Pt<sub>2</sub>NiGa in P4/mmm
functional: DFT-PBEsol
net moment: 0.13 μB/atom

MnRh<sub>2</sub>Al<sub>3</sub> in P4/mmm
functional: r2SCAN+SOC
net moment: 0.41 μB/atom

MnFe<sub>2</sub>Sn<sub>3</sub> in Cmmm
functional: hybrid DFT (HSE06)
net moment: 1.48 μB/atom

hexagonal InFeO<sub>3</sub> in P6<sub>3</sub>/mmc, at 6 GPa
functional: DFT (r2SCAN)
remark: not the ground state
net moment: 1.00 μB/atom

CaMn<sub>2</sub>P<sub>2</sub> in P-3m1, -0.75% uniaxial strain along [0001]
functional: DFT (r2SCAN)
net moment: 1.21 μB/atom

CrAu<sub>5</sub> in Cmmm, -1.5% biaxial strain in the (001) plane
functional: HSEsol
net moment: 0.00 μB/atom

TiCrN<sub>2</sub> in P4/mmm
functional: DFT (LDA)
net moment: 0.54 μB/atom

MnFe2Rh in I4/mmm
functional: BEEF-vdW
remark: doubtful: it relaxed to a cell whose proportions differ from the given one's by over 8%
net moment: 2.32 μB/atom